Calculated properties

- Ag₂LaMg₆ [P4/mmm]: r²SCAN bare plasma frequency ω_pl 5.55 eV, rms band velocity at the Fermi level 7.38 ×10⁵ m/s, product of electrical resistivity ρ and carrier mean free path λ 12.4 ×10⁻¹⁶ Ω m², plasma frequency along the direction where it is lowest 4.30 eV, largest principal plasma frequency 6.09 eV, product of bulk resistivity and mean free path (ρ_0λ) along the optimal axis 10.5 ×10⁻¹⁶ Ω m²
- Au₄MoPd₅ [P4/mmm]: r²SCAN bare plasma frequency ω_pl 5.63 eV, rms band velocity at the Fermi level 6.11 ×10⁵ m/s, product of electrical resistivity ρ and carrier mean free path λ 10.2 ×10⁻¹⁶ Ω m², plasma frequency along the direction where it is lowest 4.01 eV, largest principal plasma frequency 6.29 eV, product of bulk resistivity and mean free path (ρ_0λ) along the optimal axis 8.04 ×10⁻¹⁶ Ω m²
- HgO₆PdRh₂ [Cmmm]: r²SCAN bare plasma frequency ω_pl 2.43 eV, rms band velocity at the Fermi level 2.46 ×10⁵ m/s, product of electrical resistivity ρ and carrier mean free path λ 22.6 ×10⁻¹⁶ Ω m², plasma frequency along the direction where it is lowest 1.45 eV, largest principal plasma frequency 3.19 eV, product of bulk resistivity and mean free path (ρ_0λ) along the optimal axis 13.2 ×10⁻¹⁶ Ω m²
- Ba₂GaSr [Cmcm]: r2SCAN+rVV10 bare plasma frequency ω_pl 1.85 eV, rms band velocity at the Fermi level 3.09 ×10⁵ m/s, product of electrical resistivity ρ and carrier mean free path λ 47.5 ×10⁻¹⁶ Ω m², plasma frequency along the direction where it is lowest 0.74 eV, largest principal plasma frequency 2.88 eV, product of bulk resistivity and mean free path (ρ_0λ) along the optimal axis 21.2 ×10⁻¹⁶ Ω m²
- BaGe₂Pd₂ [P4/nmm]: r²SCAN bare plasma frequency ω_pl 4.46 eV, rms band velocity at the Fermi level 5.57 ×10⁵ m/s, product of electrical resistivity ρ and carrier mean free path λ 14.3 ×10⁻¹⁶ Ω m², plasma frequency along the direction where it is lowest 2.51 eV, largest principal plasma frequency 5.16 eV, product of bulk resistivity and mean free path (ρ_0λ) along the optimal axis 10.6 ×10⁻¹⁶ Ω m²
- Ga₅NSr₆ [R3̄c]: r²SCAN bare plasma frequency ω_pl 1.80 eV, rms band velocity at the Fermi level 2.40 ×10⁵ m/s, product of electrical resistivity ρ and carrier mean free path λ 40.9 ×10⁻¹⁶ Ω m², plasma frequency along the direction where it is lowest 1.64 eV, largest principal plasma frequency 2.09 eV, product of bulk resistivity and mean free path (ρ_0λ) along the optimal axis 32.9 ×10⁻¹⁶ Ω m²
- AlNi₂Pt₂Ti₂Zn [P4̄m2]: r²SCAN bare plasma frequency ω_pl 4.04 eV, rms band velocity at the Fermi level 3.53 ×10⁵ m/s, product of electrical resistivity ρ and carrier mean free path λ 10.8 ×10⁻¹⁶ Ω m², plasma frequency along the direction where it is lowest 4.04 eV, largest principal plasma frequency 4.05 eV, product of bulk resistivity and mean free path (ρ_0λ) along the optimal axis 10.7 ×10⁻¹⁶ Ω m²
- Y2MgPt4Zn3 [P-4m2]: r²SCAN bare plasma frequency ω_pl 5.06 eV, rms band velocity at the Fermi level 6.46 ×10⁵ m/s, product of electrical resistivity ρ and carrier mean free path λ 12.9 ×10⁻¹⁶ Ω m², plasma frequency along the direction where it is lowest 4.90 eV, largest principal plasma frequency 5.13 eV, product of bulk resistivity and mean free path (ρ_0λ) along the optimal axis 11.9 ×10⁻¹⁶ Ω m²